Calculated properties

With transition-state theory on r²SCAN+rVV10, we obtain for the reaction GaCl3(g) + H* → GaCl2* + HCl(g) (exchange with a surface group; the two bonds swap partners) at a surface Si atom on hydrogen-terminated Si(111) surface (1.15 nm² cell) (remark: not checked against measurements) a log10 r (r in s⁻¹ per free site), from the gas phase at 1 Torr and 400 °C of -3.5, a log10 r (r in s⁻¹ per free site), from the gas phase at 1 Torr and 600 °C of -2.1, a log10 r (r in s⁻¹ per free site), from the gas phase at 1 Torr and 800 °C of -1.2, a log10 r (r in s⁻¹ per free site), from the gas phase at 1 Torr and 1000 °C of -0.6, a log10 of the rate coefficient in s⁻¹ for crossing the barrier out of the adsorbed state at 400 °C of 3.5 and a log10 of the rate coefficient in s⁻¹ for crossing the barrier out of the adsorbed state at 600 °C of 5.7.